Simulation summary

an N dangling bond (backed by three Ga) near the interface of Al2SiO5 on GaN(0001), 1.1 Å into the GaN from interface 2, the N face, (000-1), of GaN against Al2SiO5, total charge 0, reaction: N-H + H′2 → N-H′ + HH′; r2SCAN meta-GGA (remark: one path at one site in one model; not checked against measurements); energy of the initial state relative to the neutral passivated site alone and H2 in the gas 1.17 eV; energy of the transition state relative to the neutral passivated site alone and H2 in the gas 2.70 eV; energy of the final state relative to the neutral passivated site alone and H2 in the gas 1.17 eV
O dangling bond (backed by two Hf) near the interface of amorphous HfO<sub>2</sub> on monolayer MoS<sub>2</sub>, 1.2 Å into the amorphous HfO2 from interface 1, total charge 0, reaction: O-H + H′2 → O-H′ + HH′; RPBE (remark: one path at one site in one model; not checked against measurements); energy of the initial state relative to the neutral passivated site alone and H2 in the gas 0.43 eV; energy of the transition state relative to the neutral passivated site alone and H2 in the gas 1.55 eV; energy of the final state relative to the neutral passivated site alone and H2 in the gas 0.43 eV